{"formula": "indium orthotantalate", "case": "(001)-oriented film, ≈8 Å thick, O → Se substitution at the outermost O sites", "xc": "PBEsol", "E_vac − E_VBM [eV]": 5.9}
{"formula": "SiGe", "sg": "P1, no. 1", "case": "neutral missing silicon atom (v_Si) (site 4 of 4), supercell size: 32 atoms", "xc": "PBEsol", "total spin magnetic moment of the cell [μ_B]": 0.097, "maximum local spin moment [μ_B]": 0.005}
{"formula": "Cd3SSe2", "sg": "Imm2, no. 44", "case": "(010) surface, 19.1 Å thick film", "xc": "HSE06@PBE", "calculated direct band gap [eV]": 1.851}
{"formula": "nickeline (NiAs)", "sg": "P63/mmc", "case": "(11-20) surface, 5.5 Å film", "xc": "PBE", "surface energy [J/m^2]": 1.0}
{"formula": "TiZrTe4", "sg": "P2/m, no. 10", "xc": "rev-vdW-DF2", "volume [Å3/atom]": 28}
{"formula": "HfZr3O8", "sg": "I-42m, no. 121", "case": "substitutional yttrium impurity at the zirconium site (Y_Zr) (site 1 of 2), 1 out of 6", "xc": "HSEsol", "calculated width of the largest electronic gap close to EF [eV]": 5.282, "calculated HOMO-LUMO gap [eV]": 0.000, "total spin magnetic moment of the cell [μ_B]": 0.988, "maximum local spin moment [μ_B]": 0.127}
{"formula": "Mg2VBr6", "sg": "P-31m, no. 162", "case": "substitutional selenium impurity at the bromine site (Se_Br), 16.7% Se substitution", "xc": "PBEsol", "total spin magnetic moment of the cell [μ_B]": 2, "maximum local spin moment [μ_B]": 2.034}
{"formula": "CaAg", "sg": "Cmcm", "case": "(100) surface, 8.2 Å film", "xc": "PBE", "remark": "doubtful", "near-Fermi-level density of states (DOS, window half-width ≈ 0.2 eV) [states/eV per atom]": 0.638}
{"formula": "Pb4SnSe5", "sg": "R-3m", "case": "(010) surface, 4.3 Å film", "xc": "PBEsol", "surface energy [J/m^2]": 0.3}
{"formula": "ZrTiSiGe", "sg": "P2_1/m, no. 11", "case": "(010) surface, 7.4 Å thick film", "xc": "PBE", "remark": "doubtful: it includes the strain energy of another functional's geometry", "surface energy [J/m^2]": 1.7}
{"formula": "YLuF6", "sg": "P2/m, no. 10", "xc": "HSE06@PBE", "calculated width of the largest electronic gap close to EF [eV]": 9.836, "calculated HOMO-LUMO gap [eV]": 9.836}
{"formula": "Ga4Se3S", "sg": "P3m1, no. 156", "case": "neutral missing selenium atom (v_Se) (site 1 of 3), supercell size: 32 atoms", "xc": "r2SCAN+D3(BJ)", "average outward displacement of the defect's nearest neighbors [Å]": -0.185, "maximum host-atom displacement Δr_max [Å]": 0.191}